At the DFT (LDA) level, Ge3P4 (P-43m) shows an energy of formation of 0.02 eV/atom.
According to DFT-PBEsol, Cu2HfP2 (P-3m1) has an energy of formation of -0.67 eV/atom.
At the PBEsol+D3 level, Hg₂Ge₂P₃Sb (C2) (remark: doubtful: it includes the strain energy of another functional's geometry) shows an energy of formation of 0.02 eV/atom.
According to DFT-PBEsol, L10 IrTa has an energy of formation of -0.59 eV/atom.
At the rVV10 level, Sr₂TeI₂ (R3̄m) shows an energy of formation of -1.94 eV/atom.
According to DFT-r2SCAN, NiNb2O6 (C2/m) has an energy of formation of -2.46 eV/atom.
At the optPBE-vdW level, Ti₂Ta₂C₃ (R3m) shows an energy of formation of -0.72 eV/atom.
According to DFT-r2SCAN, NaCl₂F (P4/mmm) has an energy of formation of -1.41 eV/atom.
According to DFT-HSE06, NiPdHf (I4mm) (remark: doubtful: it includes the strain energy of another functional's geometry) has an energy of formation of -0.66 eV/atom.
At the DFT-PBEsol level, Mn₂YGe₂ (I4/mmm) shows an energy of formation of -0.53 eV/atom.
According to PET-OMat-S (machine-learned potential), Mo8FeW (P-1) (remark: not the ground state) has an energy of formation of 0.07 eV/atom.
At the DFT (LDA) level, TlLi₂PO₄ (I4̄2m) (remark: doubtful: it includes the strain energy of another functional's geometry) shows an energy of formation of -2.28 eV/atom.
According to DFT-HSE06, ZnCu6Si (P-6m2) (remark: doubtful: it includes the strain energy of another functional's geometry) has an energy of formation of -0.06 eV/atom.
At the mBEEF level, Mg3ZnSTe3 (R3m) shows an energy of formation of -0.99 eV/atom.
At the DFT-PBEsol level, Mn2IrB2 (Cmmm) shows an energy of formation of -0.39 eV/atom.
At the DFT-HSE06 level, NiCoNbSi₂ (I4̄m2) (remark: doubtful) shows an energy of formation of -0.57 eV/atom.